Simulation summary

1. amorphous 1:3:2 indium-gallium-zinc oxide, O atom (bonded to 1 In, 1 Ga and 2 Zn; 2.65 Å from the defect) at interstitial H (charge -1; as H on metal; nearest metals Ga at 1.6 Å, Zn at 2.0 Å, Ga at 2.6 Å, Ga at 2.9 Å and Ga at 3.0 Å): r2SCAN (remark: not checked against measurements; a learned potential made the glass; usually not the lowest form at this charge; without the cell's charged background, about 0.2 eV higher per unit of positive charge; with the core hole its sign may differ) ΔEB(O 1s, initial state) with respect to the pristine-film O average -0.21 eV, initial-state contribution to the O 1s binding energy shift, referenced to the same atom with no defect present -0.03 eV
2. •N≡Ga3 center near the Si3N4 interface with polar GaN surfaces, in the GaN, 1.0 Å away from interface 2 with Si3N4, nitrogen face (000-1): HISS (remark: one site in one model; the defect moves or rebonds away from this site; the same calculation in HSE06 failed its lab check on Si and SiC) Et − Ev (+1/-1), GaN 1.68 eV
3. model SiOCH: methylated a-SiO2, 2.8 Si-CH3 nm⁻², 1.4 OH nm⁻², reaction OH* + PhPO3H2 → C6H6O3P* + H2O (PhPO3H2 = phenylphosphonic acid), 1.45 nm² surface unit cell: HSE06-D3(BJ)//r2SCAN+rVV10 (remark: r2SCAN+rVV10 missed its lab check on barriers; one patch of a glass that a learned potential made; the slab may have a lower form) ETS − EIS, with the adsorbed state as initial state (IS) 2.03 eV, transition-state level, with the zero of energy at the separated reactants 0.49 eV
4. ordered Ga0.125Al0.875N (Cm), Sb_{Al} center, ordered compound, not a random alloy, Wyckoff site 4b, 4 × N at d_avg = 1.89 Å: HSE06 (remark: a charge may not be stable) full width at half maximum of the emission band at 300 K for hole capture at charge +1 0.71 eV
5. Rh (Fm-3m), P randomly substituted for Rh, c = 2.9/100 per lattice site: PBEsol typical nearest-neighbour P–P separation 4.19 angstrom, typical separation of P from its nearest Rh neighbour 2.48 angstrom, typical nearest-neighbour Rh–Rh separation 2.65 angstrom
6. polar orthorhombic Hf0.25Zr0.75O2 (space group 29) with cation-site Sc at 6.25% and compensating O vacancies on 1.56% of the O sublattice, zero pressure, one Zr23Hf7Sc2O63 SQS: r2SCAN (remark: not checked against measurements) theoretical band gap (counting any defect levels) 3.94 eV
7. the reaction SiCl2OC(CH3)(CHC(CH3)(O))* → SiClOC(CH3)(CHC(CH3)(O))* + Cl* on Si-terminated NiSi2(111): optB88-vdW//rev-vdW-DF2 (remark: not checked against measurements) ΔE_rxn (species adsorbed separately) -0.01 eV
8. adsorbed SiH2 on Mo(321): r2SCAN+rVV10//rev-vdW-DF2 (remark: the same calculation in rev-vdW-DF2 missed its lab check; some starts fell apart, so it may be short-lived) formation energy relative to SiH4(g) and H2(g) -2.37 eV
9. wurtzite ZnO (P63mc), Na on Zn's site, charge -1, atom: O with 3 Zn at 1.91 to 1.92 Å and 1 Na at 2.18 Å, 2.2 Å from the defect: PBEsol ΔSCF on r2SCAN geometries (remark: such values missed their lab check) O 1s core-level shift relative to the perfect crystal -1.05 eV
10. amorphous InGaZnO4 cooled from the melt at 270 K/ps, In atom (bonded to 6 O; 3.61 Å from the defect) at interstitial H (charge -1; as H on metal; nearest metals Ga at 1.6 Å, Zn at 2.5 Å, Zn at 2.8 Å, Ga at 3.1 Å and Ga at 3.2 Å): r2SCAN (remark: such values missed their lab check, which had only other elements; a learned potential made the glass; usually not the lowest form at this charge) nuclear quadrupole interaction constant C_Q(¹¹⁵In) -133 MHz, EFG tensor asymmetry 0.52
11. N at the coincidence interface of Ir(111) with N-terminated WC-type TaN(0001), optimal segregation site, A = 1.02 nm² per solute, coincidence lattice of 16:13 surface meshes, azimuthal rotation 13.9°, TaN strained by 2.7% and 2.7%: r2SCAN (remark: an idealized interface, with no sites tried inside the TaN) nearest Ir neighbour distance from the N solute 1.93 angstrom, nearest N neighbor distance of the N solute 2.59 angstrom, q_Bader of the N solute -0.88 e, volume of the Voronoi polyhedron around the N solute 10.1 Å3
12. the gas-phase reaction SbCl3(NCMe) → SbCl3 + MeCN, NCMe: acetonitrile: CCSD(T)//PBE0-D3(BJ) (remark: not checked against measurements; a ligand is only loosely held) bond-breaking enthalpy at 298 K 28.2 kJ/mol
13. gaseous CuO⁺, triplet, cation of: copper monoxide: ωB97X-D3(BJ) vibrational zero-point energy 0.028 eV, vibrational frequency (harmonic) 451 1/cm
14. rock salt GaN with Ca on 4.17% of the cation sites and Zr on 4.17% of the cation sites, stress-free, one quasi-random Ga44Ca2Zr2N48 cell: PBEsol (remark: the same calculation in r2SCAN+rVV10 missed its lab check) energy relative to the wurtzite phase 701.8 meV per formula unit
15. NH2 adsorbed on Ru(0001) with a precoverage of 5.9 NH nm⁻², 1.02 nm² surface supercell: rev-vdW-DF2 (remark: this method missed its lab check on clean surfaces; the layer rearranges into a lower form than its reference) formation energy relative to NH3(g) and H2(g) -0.56 eV, adsorption energy penalty vs. the clean surface (positive = weaker binding) 0.19 eV
16. vapor-phase conversion of AlH(CH3)2 and OH into AlH(CH2)(CH3) and H2O by an abstraction mechanism: CCSD(T)//ωB97X-D3(BJ) (remark: the same calculation in ωB97M-V missed its lab check on activation energies; the saddle lies below the separated products) 298 K activation enthalpy for the doublet channel measured from the separated-reactant asymptote -106.5 kJ/mol